DFT results

Calculations on Al₂AsBiTe₄ (P2/m, No. 10) with BEEF-vdW yield a calculated band gap of 0.00 eV. Calculations on Hf2N2S (P-3m1) (at 6 GPa) with DFT-HSE06 yield a calculated band gap of 1.82 eV. With optB88-vdW, we obtain for As2SnSe5 (P1) (remark: doubtful: it includes the strain energy of another functional's geometry) a ΔH_f of -0.11 eV/atom. With MACE-MPA-0 (machine-learned potential), we obtain for Ta2WO8 (Cm) (remark: doubtful) an average volume per atom of 14.3 Å³/atom. Calculations on CdHgS₃SeZn₂ (Amm2, No. 38) with DFT-HSE06 yield an average volume per atom of 23.5 Å³/atom. Calculations on chalcopyrite magnesium silicon diphosphide ([100]–[001] shear strain: +0.75%) with DFT-r2SCAN yield a mean NN distance of 2.324 Å, a shortest bond length from Si to its first coordination sphere of 2.251 Å and a distance from silicon to the furthest atom in its first coordination sphere of 2.256 Å. With DFT-r2SCAN, we obtain for N₃TaZn₂ (Cmc2₁, No. 36) an average volume per atom of 12.6 Å³/atom. Calculations on LaScV2O8 (I-4m2) with DFT-r2SCAN yield a ρ_calc of 4.241 g/cm³, a mean NN distance of 1.815 Å, a unit-cell parameter a of 7.164 Å, a cell parameter along the c axis of 6.313 Å, an average nearest-neighbor distance around La (CN = 8) of 2.450 Å and an average nearest-neighbor distance around Sc (CN = 8) of 2.313 Å. Calculations on CHfN₂Ti₂ (Imm2, No. 44) (same cell size and shape as Ti₂NbCN₂) with HSE03 yield a density of states N(E) averaged over approximately E_F ± 0.2 eV of 0.285 states/eV per atom. Calculations on copper germanium sulphide (P31m, No. 157) with PET-MAD-S 1.6 (machine-learned potential) yield a ΔH_f of -0.34 eV/atom. When Cu2GeS3 (Cc) is measured, the formation enthalpy is -226 kJ/mol, or -0.39 eV/atom (298 K, EMF). With DD-PBE0, we obtain for zinc aluminate spinel (uniaxially strained by -1.5% along [111]) a calculated smallest direct gap of 7.335 eV. Calculations on CuGaZn₂ (Pmm2, No. 25) with PET-OMAD-S (machine-learned potential) yield a K_0 of 94 GPa. With DFT (LDA), we obtain for Ta2VN3 (Amm2) (remark: doubtful: it includes the strain energy of another functional's geometry) a ΔH_f of -1.77 eV/atom. With DFT-HSE06, we obtain for B₂O₃S₃SrZr (P1, No. 1) an average volume per atom of 16.7 Å³/atom. With SevenNet-0 (machine-learned potential), we obtain for HgRb₂Se (Fm-3m, No. 225) a lowest q = 0 optical phonon frequency ν_opt (minus sign if imaginary) of 39.29 cm-1. With r2SCAN+rVV10, we obtain for Br₃ClKOV (P1, No. 1) a ρ_calc of 3.616 g/cm³, a mean NN distance of 2.274 Å, a lattice parameter b of 6.549 Å and an average of the 14 shortest interatomic distances from the K site of 3.555 Å. With DFT-HSE06, we obtain for hcp aluminium (P6₃/mmc, No. 194) (uniaxially strained by +0.8% along [0001]) a lowest q = 0 optical phonon frequency ν_opt (minus sign if imaginary) of 138.1 cm-1. Calculations on BC₂Zr₆ (P-31m, No. 162) with rMS-RPBEl yield a ΔH_f of -0.55 eV/atom. Calculations on B₂NP (Pmc2₁, No. 26) (+1.2% isotropic strain within the (001) plane) with PET-OMat-S (machine-learned potential) yield a ΔE vs. the undeformed cell of 4.448 meV/atom and an average in-plane stress (tensile positive) of 6.644 GPa. Calculations on LuAlSi2O7 (C2) with DFT-r2SCAN yield an average nearest-neighbor distance around Lu (CN = 6) of 2.253 Å and an average nearest-neighbor distance around Al (CN = 6) of 1.935 Å. Calculations on CoFe₂Ni₃Pt₆ (C2/m, No. 12) with DFT-HSE06 yield a density of states N(E) averaged over approximately E_F ± 0.4 eV of 0.275 states/eV per atom, a spin polarization around the Fermi energy of -22.57 %, a maximum local spin moment of 3.715 μ_B and a mixing enthalpy with respect to P4/mmm FePt₂Ni and P4/mmm CoPt₂Ni of -20.89 meV/atom. Calculations on PtS₃SeTi (P3m1, No. 156) with rVV10 (remark: without LO-TO splitting) yield a highest Γ-point phonon frequency of 327 cm-1. Calculations on BrCl₅CsGeTl (Imm2, No. 44) with DFT-PBEsol yield a m_e* of 0.48 m₀. Calculations on α-V2O5 (Pmmn) (+4.5% uniaxial strain along [010], other dimensions held) with DFT-HSE06 (remark: doubtful: it relaxed to a cell whose proportions differ from the given one's by over 8%) yield a lowest q = 0 optical phonon frequency ν_opt (minus sign if imaginary) of 63.95 cm-1. With DFT-HSE06, we obtain for OSe₂Sr₃ (P-3m1, No. 164) an average volume per atom of 25.7 Å³/atom. Calculations on C₄Mo₂SiTi (P3m1, No. 156) with BEEF-vdW yield a calculated band gap of 0.00 eV. Calculations on HfPtS₄ (P-3m1, No. 164) (+1% isotropic strain within the (0001) plane) with rVV10 yield an average volume per atom of 21.3 Å³/atom. Calculations on Ba₂CdF₆ (P-3m1, No. 164) with DFT-PBEsol yield a VRH shear modulus G of 28.68 GPa, an E_VRH of 75.71 GPa, an elastic stiffness coefficient c11 of 94.53 GPa, an elastic stiffness coefficient c12 of 44.33 GPa and an elastic stiffness coefficient c13 of 60.92 GPa. With r2SCAN+D3(BJ), we obtain for CdMgTe₄Zn₂ (I-42m, No. 121) a mean electronic dielectric constant ε_∞ of 6.918 and a polarization-averaged long-wavelength refractive index of 2.630. Calculations on CaCo₂Si₂ (I4/mmm, No. 139) with SG4 yield an average volume per atom of 14.5 Å³/atom. Calculations on As₃GaIn₃Sb (R3m, No. 160) with DFT-HSE06 yield a calculated band gap of 0.34 eV. With rSCAN, we obtain for caesium hexafluoroosmate(V) (R-3m, No. 166) (remark: doubtful: it includes the strain energy of another functional's geometry) a ΔH_f of -2.44 eV/atom.